Within r²SCAN, monoclinic MnNiP6 (C2/m) is found to have a partial DOS of Mn 3d states at E_F per eV and Mn atom of 0.86, a partial DOS of Ni 3d states at E_F per eV and Ni atom of 0.069 and a partial DOS of P 3p states at E_F per eV and P atom of 0.077.
BaInSn (P-6m2) was studied in r²SCAN, where its partial DOS of Ba 5d states at E_F per eV and Ba atom equals 0.67, its partial DOS of In 5s states at E_F per eV and In atom equals 0.079, its partial DOS of In 5p states at E_F per eV and In atom equals 0.37, its partial DOS of Sn 5s states at E_F per eV and Sn atom equals 0.059 and its partial DOS of Sn 5p states at E_F per eV and Sn atom equals 0.24.
tetragonal FeLaNiSi2 (I-4m2) was studied in r²SCAN, where its partial DOS of La 5d states at E_F per eV and La atom equals 0.75, its partial DOS of La 4f states at E_F per eV and La atom equals 0.071, its partial DOS of Fe 3d states at E_F per eV and Fe atom equals 1.40, its partial DOS of Ni 3d states at E_F per eV and Ni atom equals 0.63 and its partial DOS of Si 3p states at E_F per eV and Si atom equals 0.34.
Within r²SCAN, BaTa5O8 (P4/m) is found to have a partial DOS of Ba 5d states at E_F per eV and Ba atom of 0.025, a partial DOS of Ta 5d states at E_F per eV and Ta atom of 0.27 and a partial DOS of O 2p states at E_F per eV and O atom of 0.033.